## CrVB2 in Amm2
r²SCAN results
density of states within about 0.2 eV of the Fermi level: 0.522 states/eV per atom
mean Fermi velocity: 3.620 10⁵ m/s

## Mg3Y2Si2 in C2/m
r2SCAN+rVV10 results
volume: 21.9 Å³/atom

## CIN in P4/nmm
LDA results
formation energy: 0.46 eV/atom
experimental value: CIN (R3m): formation enthalpy 39.71 kcal/mol (298 K)

## GaMg2 in C2/m
r2SCAN+rVV10 results
density of states within about 0.2 eV of the Fermi level: 0.321 states/eV per atom

## Si6H22N2O6P2 in P21/c
HSE06+D3(BJ) results
remark: doubtful
hole mass (harmonic mean over directions): 3.622 m_e

## B20 CrGe in P213, -2% biaxial strain in the (001) plane
MACE-MPA-0 (machine-learned potential) results
volume: 13.4 Å³/atom

## MnRb2CsO4 in I-4
GGA-PBEsol results
magnetic moment: 0.25 μB/atom

## BiPt2BaSb in P21/m
r²SCAN results
volume: 25.3 Å³/atom

## NiLuLiSi in F-43m
MACE-MPA-0 (machine-learned potential) results
shear modulus (Hill average): 71.67 GPa
Young's modulus (Hill average): 179.2 GPa
elastic constant C11: 201.7 GPa
elastic constant C12: 78.60 GPa
elastic constant C44: 79.34 GPa
Poisson's ratio (Hill average): 0.250

## Mn2Ir in Fd-3m
RPA@PBEsol results
remark: doubtful: it includes the strain energy of another functional's geometry
formation energy: -0.01 eV/atom

## HgMgS2 in P21/m
HSEsol results
calculated smallest direct gap: 2.113 eV
hole mass (harmonic mean over directions): 0.480 m_e

## VMgO3 in Cmcm, +2.4% biaxial strain in the (100) plane, other dimensions held
TASK results
largest spin moment on one atom: 1.140 μB

## GaSrSiH in P3m1, +2.4% biaxial strain in the (10-10) plane
evGW0@r2SCAN results
calculated band gap: 1.01 eV

## calcium hydride fluoride in P4222
GGA-PBEsol results
volume: 13.1 Å³/atom

## Sr3TiGeO7 in I4mm
MACE-MPA-0+D3(BJ) (machine-learned potential) results
elastic constant C44: 82.17 GPa
Poisson's ratio (Hill average): 0.247
longitudinal speed of sound in a polycrystal: 6.942 km/s
transverse speed of sound in a polycrystal: 4.026 km/s
elastic Debye temperature: 570.8 K

## TiIr2Ni in I-4m2, on the lattice of TiCo2Ni
LDA results
magnetic moment: 0.00 μB/atom

## CuCoNi4Ru2 in C222, on the lattice of Ru2Ir4CoCu
GGA-PBEsol results
mean distance to the nearest neighbour: 2.611 Å
mean distance from the Ni site to its 12 nearest neighbours: 2.648 Å

## MoTa5 in Cmmm, at 16 GPa
HSE results
calculated band gap: 0.00 eV

## Ta2LiNaS4 in P-3m1
r²SCAN results
elastic Debye temperature: 397.0 K

## Ge3Si3C4 in Imm2
PET-OMat-S (machine-learned potential) results
volume: 13.1 Å³/atom

## CrZrMg2N4 in P2/m
r²SCAN results
mean distance from the Cr site to its 6 nearest neighbours: 2.104 Å

## SiCl2F3I in Cmce, at 0.5 GPa
DSH results
calculated band gap: 5.36 eV

## Zn2Mg4S3Te3 in P3m1, on the lattice of Cd4Zn2S3Te3
GGA-PBEsol results
electron effective mass: 0.17 m_e

## CuNi2Co3 in C2/m
SevenNet-0 (machine-learned potential) results
shear modulus (Hill average): 55.87 GPa
Young's modulus (Hill average): 152.6 GPa
Poisson's ratio (Hill average): 0.366
longitudinal speed of sound in a polycrystal: 5.444 km/s
transverse speed of sound in a polycrystal: 2.504 km/s
elastic Debye temperature: 376.5 K

## Fe3Mn2Pt4Au3 in P2/m
r²SCAN results
density of states within about 0.4 eV of the Fermi level: 0.613 states/eV per atom
spin polarisation near the Fermi level: -31.95 %
largest spin moment on one atom: 4.018 μB

## InCs2Cl5 in P4/mmm, -1% uniaxial strain along [100]
TPSS results
calculated smallest direct gap: 3.337 eV

## Pt2HfS2Se4 in P-3m1
r2SCAN+D3(BJ) results
volume: 22.0 Å³/atom

## Au2Li2SeS in C2/m, -0.5% biaxial strain in the (010) plane
GGA-PBEsol results
energy relative to the unstrained cell: 0.165 meV/atom
mean in-plane stress, positive in tension: -0.191 GPa

## IrKTe2 in R-3m
GW (G0W0 from HSE06) results
calculated band gap: 1.73 eV

## Ti2InN in P63/mmc, +1.5% biaxial strain in the (0001) plane
r²SCAN results
volume: 14.6 Å³/atom

## TlMnF3 in Pm-3m, +2% uniaxial strain along [001], other dimensions held
GGA-PBEsol results
remark: doubtful
electron effective mass: 0.48 m_e

## ScBr2I in C2/m
HSE06+D3 results
calculated smallest direct gap: 3.867 eV
hole mass (harmonic mean over directions): 0.791 m_e